First-principles data

Task: estimate the WC result for trigonal Ba2Ca7 intermetallic (space group P-31m).
Answer: enthalpy of formation 0.03 eV atom⁻¹

Q: What does r2SCAN meta-GGA give for orthorhombic SnNb6GeC2 (space group Amm2)?
A: The enthalpy of formation is -0.55 eV atom⁻¹.

Task: estimate the DFT-LDA result for tetragonal CoCu2Sr2O2S2 (space group I4/mmm) (remark: doubtful: it includes the strain energy of another functional's geometry).
Answer: enthalpy of formation -1.63 eV atom⁻¹

Q: What does GGA-PBEsol give for tetragonal AgZn2TlS4 (silver zinc thallium sulfide) (space group I-42m)?
A: The enthalpy of formation is -0.46 eV atom⁻¹.

Task: estimate the HSE06 hybrid DFT result for normal spinel Mg2SnO4 (space group Fd-3m).
Answer: enthalpy of formation -2.35 eV atom⁻¹

Q: What does GGA-PBEsol give for monoclinic Pt5Ni4 intermetallic (space group C2/m)?
A: The enthalpy of formation is -0.05 eV atom⁻¹.

Task: estimate the PET-OMAD-S (machine-learned potential) result for monoclinic SrPt2As2 (strontium platinum arsenide) (space group P2_1/c).
Answer: enthalpy of formation -0.77 eV atom⁻¹

Q: What does PET-OMat-S (machine-learned potential) give for tetragonal Sc3PdAg2 intermetallic (space group P4/mmm)?
A: The enthalpy of formation is -0.49 eV atom⁻¹.

Task: estimate the PET-OMat-S (machine-learned potential) result for orthorhombic LaPt2Ge (lanthanum platinum germanide) (space group Pnma).
Answer: enthalpy of formation -1.00 eV atom⁻¹

Q: What does r²SCAN+rVV10 give for LaZrNi2Ge2 (space group P-3m1)?
A: The enthalpy of formation is -0.82 eV atom⁻¹.

Q: What does PET-OMAD-S (machine-learned potential) give for HfTaS2Se2 (space group P2/m) (remark: doubtful: it includes the strain energy of another functional's geometry)?
A: The enthalpy of formation is -1.20 eV atom⁻¹.

Task: estimate the MACE-MPA-0 (machine-learned potential) result for Mn4Fe3CoAl4 (space group I4mm).
Answer: enthalpy of formation -0.25 eV atom⁻¹

Q: What does DFT-LDA give for Y2TeS (space group P63/mmc) (remark: doubtful: it includes the strain energy of another functional's geometry)?
A: The enthalpy of formation is -1.93 eV atom⁻¹.

Q: What does PET-OMat-S (machine-learned potential) give for tetragonal NiRu8 intermetallic (space group I4/mmm)?
A: The enthalpy of formation is 0.12 eV atom⁻¹.

Q: What does rVV10 give for rhombohedral Cu2MoCl6 (copper molybdenum chloride) (space group R3)?
A: The enthalpy of formation is -0.87 eV atom⁻¹.

Q: What does r2SCAN meta-GGA give for monoclinic CdAg2SiSSe3 (space group Cm)?
A: The enthalpy of formation is -0.47 eV atom⁻¹.

Task: estimate the HSE06 hybrid DFT result for tetragonal CaCu4Sb2 (calcium copper antimonide) (space group P4_2/mnm) (remark: doubtful: it includes the strain energy of another functional's geometry).
Answer: enthalpy of formation -0.33 eV atom⁻¹

Task: estimate the PET-OMat-S (machine-learned potential) result for monoclinic PbSr2Ba2GeS8 (space group Pm).
Answer: enthalpy of formation -1.32 eV atom⁻¹

Task: estimate the DFT-LDA result for CaMg5Y4 (space group P4/mmm) (remark: doubtful: it includes the strain energy of another functional's geometry).
Answer: enthalpy of formation -0.07 eV atom⁻¹

Task: estimate the vdW-DF3-opt2 result for a sheet of monoclinic InSb3STe5 (space group Cm) (1-layer slab) (remark: doubtful: it includes the strain energy of another functional's geometry).
Answer: enthalpy of formation -0.13 eV atom⁻¹

Q: What does r²SCAN+SOC give for rhombohedral SrIrRh2Ga4 intermetallic (space group R-3m) (remark: doubtful: it includes the strain energy of another functional's geometry)?
A: The enthalpy of formation is -0.60 eV atom⁻¹.

Q: What does GGA-PBEsol give for orthorhombic Sn3Pt2IrRu3Ti3 (space group Imm2)?
A: The enthalpy of formation is -0.60 eV atom⁻¹.

Q: What does PET-MAD-S 1.6 (machine-learned potential) give for cubic silver tetracyanoborate (space group P-43m)?
A: The enthalpy of formation is 0.24 eV atom⁻¹.

Q: What does DFT-LDA give for monoclinic AgInSn3 intermetallic (space group C2/m) (remark: doubtful: it includes the strain energy of another functional's geometry)?
A: The enthalpy of formation is 0.12 eV atom⁻¹.